{"formula": "PrOsIrB₂", "sg": "Fdd2, No. 43", "xc": "r2SCAN", "volume [Å³ per atom]": 15.2}